Computed values

crystal, symmetry, theory, mean atoms-in-molecules (AIM) charge on Sr [e], mean atoms-in-molecules (AIM) charge on Sc [e], mean atoms-in-molecules (AIM) charge on Nb [e], mean atoms-in-molecules (AIM) charge on O [e]
Nb₂ScSr₃O₉, "P3̄m1, #164", r²SCAN, 1.64, 2.05, 2.69, -1.37